Simulation summary

compound, symmetry, system, method, remark, result
IrGe4, P3121, "Na substituting for Ge (site 2 of 3), 1 in 24", PET-OMat-S (machine-learned potential), -, substitution energy 0.76 eV
Co7Ag5Cu2, P3m1, -, HSE06, -, mean density of states in a window of roughly ±0.4 eV centred on E_F 0.249 states/eV per atom; spin polarization near E_F -9.47 %; largest on-site spin moment 2.303 μB
Ga8As3Sb5, Amm2, "neutral Ga-on-As antisite (site 2 of 2), 32-atom cell, from the pure elements", SG4, doubtful: it includes the strain energy of another functional's geometry, energy of formation 1.38 eV
Cd2SeTe, Pmc21, "(010) slab, film thickness 7.7 Å", LDA, -, electron affinity χ 4.50 eV
Ba4MgCd3, Im-3m, -, r²SCAN, -, K_0 20 GPa
AlGeTe3, -, "neutral Ge vacancy in a sheet, calculated in a cell of 40 atoms", HSEsol, doubtful, total spin moment per cell 2 μB
Pt8AgAu, P2/m, -, HSE06, -, cell volume per atom 15.5 A^3/atom
SrPtPdO6, P312, "(11-20) slab, film thickness 7.8 Å", r²SCAN, -, WF 6.46 eV
V4InC2As, P-6m2, "(11-20) slab, film thickness 7.6 Å", rev-vdW-DF2, doubtful: it includes the strain energy of another functional's geometry, surface formation energy 2.51 J/m²
Cu2ZnSiS3Te, Cm, "(010) slab, film thickness 7.5 Å", HSE06, -, mean nearest-neighbor separation 2.224 angstrom; slab thickness between the outermost nuclei 7.571 angstrom; separation of the closest pair of atoms 2.059 angstrom
Mg3Pt7, C2/m, "(100) slab, film thickness 6.9 Å", HSE06, -, mean density of states in a window of roughly ±0.2 eV centred on E_F 0.537 states/eV per atom
Hf4MoC3N2, R-3m, "neutral Hf vacancy (site 1 of 2), supercell size: 30 atoms, reference: pure elements", PBEsol, -, energy of formation 5.75 eV